First-principles data

* Na4Li2SnO5 [I4mm]: r2SCAN meta-GGA hole mass (in the ab plane) 2.5 m_e, hole mass (along c) 8.7 m_e
* C₁₀H₄ClNO₂S₂ [No. 62]: r2SCAN+rVV10 hole mass (along c) 1.3 m_e, hole mass (along b) 3.5 m_e, hole mass (along a) 3.9 m_e
* PtSe₂O₅ [No. 15]: r2SCAN+rVV10 hole mass (along c) 0.34 m_e, hole mass (along b) 22 m_e
* Mn8O21 [P-1]: r2SCAN+U hole mass (at 19° from [1−11]) 1.8 m_e, hole mass (at 24° from [11−1]) 4.0 m_e
* CoTe₂O₅ [No. 60]: r2SCAN+U hole mass (along c) 0.41 m_e, hole mass (along b) 1.1 m_e, hole mass (along a) 1.2 m_e
* RbBaScSi₃O₉ [No. 14]: r2SCAN meta-GGA hole mass (at 7° from a) 7.7 m_e, hole mass (at 7° from the normal to the ab plane) 16 m_e, hole mass (along b) 25 m_e
* Cs₂RbSiF₇ [No. 65]: r2SCAN meta-GGA hole mass (along a) 0.86 m_e, hole mass (along c) 37 m_e
* In2SiF8 [C2/m]: r2SCAN+rVV10 hole mass (along c) 0.85 m_e, hole mass (along b) 2.5 m_e, hole mass (normal to the bc plane) 32 m_e
* PdTcBr6 [C2/m]: r2SCAN+rVV10 hole mass (at 3° from [10−1]) 0.98 m_e, hole mass (at 2° from [101]) 14 m_e, hole mass (along b) 34 m_e
* KTl₂AsCl₆ [No. 148]: r2SCAN+rVV10 hole mass (in the ab plane) 4.8 m_e, hole mass (along c) 2.2 m_e
* AsSeS [No. 12]: r2SCAN+rVV10 hole mass (along b) 0.36 m_e, hole mass (at 11° from the normal to the ab plane) 0.45 m_e, hole mass (at 11° from a) 2.8 m_e
* Rb₂PbI₂Br₂ [No. 139]: r2SCAN+rVV10 hole mass (in the ab plane) 0.23 m_e
* ErBi₂O₄Cl [No. 123]: r2SCAN meta-GGA hole mass (in the ab plane) 0.96 m_e, hole mass (along c) 1.3 m_e
* Rb4Cu2BiAs [Amm2]: r2SCAN+rVV10 hole mass (along c) 0.78 m_e, hole mass (along a) 0.85 m_e, hole mass (along b) 21 m_e
* ordered Hf₀.₅Ti₀.₅O₂ [No. 18]: r2SCAN meta-GGA hole mass (along a) 2.0 m_e, hole mass (along b) 3.7 m_e, hole mass (along c) 4.0 m_e
* yttrium tantalate [No. 36]: r2SCAN meta-GGA hole mass (along a) 1.6 m_e, hole mass (along c) 3.4 m_e, hole mass (along b) 19 m_e
* RbCaAlTe₃ [No. 63]: r2SCAN+rVV10 hole mass (along a) 0.26 m_e, hole mass (along b) 2.4 m_e, hole mass (along c) 40 m_e
* NaCaVO₄ [No. 63]: r2SCAN meta-GGA hole mass (along a) 1.1 m_e, hole mass (along b) 6.1 m_e, hole mass (along c) 14 m_e
* AlNb₄Te₈ [No. 160]: r2SCAN+rVV10 hole mass (in the ab plane) 5.3 m_e, hole mass (along c) 2.2 m_e
* C₅H₃Br₂N [No. 62]: r2SCAN+rVV10 hole mass (along c) 0.87 m_e, hole mass (along b) 2.9 m_e, hole mass (along a) 12 m_e
* La₇FeBr₁₂ [No. 148]: r2SCAN+rVV10 hole mass (along c) 2.5 m_e
* BaGeO₂(OH)₂ [No. 9]: r2SCAN meta-GGA hole mass (at 4° from [101]) 4.6 m_e, hole mass (at 2° from [10−1]) 14 m_e, hole mass (along b) 47 m_e
* TlCuScF₆ [No. 5]: r2SCAN meta-GGA hole mass (at 14° from [10−1]) 30 m_e
* lithium trihydrogen selenite [No. 7]: r2SCAN meta-GGA hole mass (at 20° from the normal to the bc plane) 2.1 m_e, hole mass (at 20° from c) 4.3 m_e, hole mass (along b) 4.6 m_e